crystal, functional, result
+0.5%-strained surface with H3CO–Si(O)(O)–Si–CH3 dimers, "VASP (PBE, half hole)", O 1s shift 0.65 eV; Si 2p shift of the left atom 2.78 eV
"surface of Si–NH–Si dimers terminated by H (left) and OCH3 (right), strained by −1 percent", "VASP (PBE, half hole)", O 1s shift 0.15 eV; Si 2p shift of the left atom 0.86 eV
surface of H2N–Si–Si(O)–OH dimers at a strain of +2%, "Quantum ESPRESSO (PBE, equivalent core)", O 1s shift 0.03 eV; Si 2p shift of the left atom 0.46 eV
+1.5% strained surface of H3CO–Si–O–Si(NH)–OH dimers, "Quantum ESPRESSO (PBE, equivalent core)", O 1s shift 0.16 eV; Si 2p shift of the left atom 1.78 eV; Si 2p shift of the right atom 1.86 eV
HS-Si(O)-O-Si-CH3 dimer structure (ε = +1%), "VASP (PBE, initial state)", O 1s shift -0.33 eV; Si 2p shift of the left atom 0.95 eV; Si 2p shift of the right atom 0.35 eV
dimer-reconstructed surface with HO–Si–CH2–Si(O)–F units at an applied strain of +1.5%, "Quantum ESPRESSO (PBE, equivalent core)", O 1s shift -0.36 eV; Si 2p shift of the right atom 1.86 eV
H3CO–Si–O–Si–CH3 dimers at +1.5% strain, "VASP (PBE, half hole)", O 1s shift 0.10 eV; Si 2p shift of the right atom 1.11 eV
H-Si-CH2-Si(O)-PH2 dimer structure at a strain of −1%, "VASP (PBE, half hole)", O 1s shift -1.41 eV; Si 2p shift of the left atom 0.52 eV
H–Si–O–Si–OH dimers, "VASP (PBE, half hole)", O 1s shift 0.32 eV; Si 2p shift of the left atom 1.14 eV
F–Si(O)–NH–Si–CH3 dimers at +1% strain, "Quantum ESPRESSO (PBE, equivalent core)", O 1s shift -1.04 eV; Si 2p shift of the left atom 2.19 eV; Si 2p shift of the right atom 0.92 eV
−2%-strained surface with H3C–Si(O)–Si–OH dimers, "VASP (PBE, initial state)", O 1s shift 0.04 eV; Si 2p shift of the left atom 0.36 eV
H3CO/Cl-terminated Si dimer (H3CO–Si–Si–Cl), "VASP (PBE, initial state)", O 1s shift -0.22 eV; Si 2p shift of the left atom 0.43 eV; Si 2p shift of the right atom 0.62 eV
HO-Si(NH)-S-Si-OH dimer structure (ε = −1%), "VASP (PBE, initial state)", O 1s shift 0.30 eV; Si 2p shift of the left atom 0.75 eV; Si 2p shift of the right atom 0.87 eV
HO-Si(O)-O-Si-PH2 dimer structure (ε = +0.5%), r²SCAN ΔSCF with a full core hole, O 1s shift -0.27 eV; Si 2p shift of the right atom 1.26 eV
H3CO-Si-CH2-Si-OCH3 dimer configuration (strain ε = −1%), "VASP (PBE, half hole)", O 1s shift -0.20 eV; Si 2p shift of the right atom 0.98 eV
H3CO-Si(O)(O)-O-Si-SH dimer structure (ε = +1%), "VASP (PBE, initial state)", O 1s shift -0.32 eV; Si 2p shift of the left atom 1.66 eV; Si 2p shift of the right atom 0.77 eV
HO–Si(NH)–S–Si(O)–OH dimers at +0.5% strain, "VASP (PBE, initial state)", O 1s shift 0.14 eV; Si 2p shift of the left atom 0.72 eV; Si 2p shift of the right atom 0.89 eV
Cl–Si(O)(O)–S–Si–OH surface dimer (ε = −2%), "VASP (PBE, half hole)", O 1s shift -0.03 eV; Si 2p shift of the right atom 1.44 eV
+0.5%-strained HO–Si–Si(O)–F dimer configuration, r²SCAN ΔSCF with a full core hole, O 1s shift -0.16 eV; Si 2p shift of the right atom 1.39 eV
HO-Si-NH-Si(O)-OCH3 dimer structure at ε = −2%, r²SCAN ΔSCF with a full core hole, O 1s shift -0.33 eV; Si 2p shift of the right atom 1.95 eV
H–Si–CH2–Si–OCH3 dimers at +2% strain, "Quantum ESPRESSO (PBE, equivalent core)", O 1s shift -0.01 eV; Si 2p shift of the left atom 0.47 eV
+1.5%-strained surface of H2N–Si–O–Si–H dimers, "VASP (PBE, initial state)", O 1s shift -0.30 eV; N 1s shift -0.31 eV; Si 2p shift of the left atom 0.57 eV; Si 2p shift of the right atom 0.49 eV
H3CO–Si–O–Si(O)(O)–F dimer under +1% strain, "VASP (PBE, initial state)", O 1s shift -0.31 eV; Si 2p shift of the right atom 1.92 eV
H–Si–O–Si(O)(O)–OH dimers, "VASP (PBE, initial state)", O 1s shift -0.10 eV; Si 2p shift of the right atom 1.80 eV
+1.5%-strained H3C–Si–Si(O)–Br dimer configuration, "VASP (PBE, half hole)", O 1s shift -1.64 eV; Si 2p shift of the left atom 0.07 eV
H3C-Si-CH2-Si(NH)-OCH3 dimer structure at ε = −1%, "Quantum ESPRESSO (PBE, equivalent core)", O 1s shift 0.47 eV; Si 2p shift of the left atom 0.70 eV
H3CO–Si–O–Si(O)–Br dimer under +1% strain, "VASP (PBE, initial state)", O 1s shift -0.44 eV; Si 2p shift of the left atom 0.71 eV; Si 2p shift of the right atom 1.16 eV
HO–Si–CH2–Si(NH)–NH2 dimers at −1% strain, r²SCAN ΔSCF with a full core hole, O 1s shift -0.67 eV; N 1s shift 0.44 eV; Si 2p shift of the left atom 1.19 eV; Si 2p shift of the right atom 1.31 eV
−2%-strained surface with H3CO–Si(O)(O)–Si–OH dimers, "VASP (PBE, initial state)", O 1s shift 0.12 eV; Si 2p shift of the left atom 1.58 eV
HS–Si–Si–OCH3 surface dimer under −0.5% strain, "Quantum ESPRESSO (PBE, equivalent core)", O 1s shift -0.21 eV; Si 2p shift of the left atom 0.51 eV
F–Si(CH2)–O–Si–CH3 surface dimer (ε = +2%), "VASP (PBE, half hole)", O 1s shift -0.90 eV; Si 2p shift of the left atom 1.82 eV; Si 2p shift of the right atom 1.18 eV
Cl–Si(O)(O)–O–Si–NH2 surface dimer (ε = +0.5%), "Quantum ESPRESSO (PBE, equivalent core)", O 1s shift 0.00 eV; Si 2p shift of the right atom 1.64 eV